Task: estimate the r²SCAN result for Sn at the coincidence interface of Al(111) with Al2-terminated α-Al2O3(0001) (ground-state solute site, one solute per 0.83 nm² of interface, lattice-matched at 3:1 surface cells with a 30° twist, Al<sub>2</sub>O<sub>3</sub> strained by 2.8% and 2.8%) (remark: an idealized interface, with no sites tried inside the Al2O3; the interface's composition is only metastable).
Answer: closest Sn-Al separation at the solute atom 2.72 Å, closest Sn-O separation at the solute atom 3.61 Å and tin solute atomic volume from Voronoi analysis 18.3 Å³